{"compound": "ordered Ge0.125Si0.875O2", "space_group": "P3_121", "method": "HSE06 with spin-orbit coupling", "SOC-induced band gap narrowing (HSE06) [eV]": 0.00}
{"compound": "Th2TlH4", "space_group": "I4/mcm", "method": "HSE06 with spin-orbit coupling", "SOC-induced band gap narrowing (HSE06) [eV]": 0.00}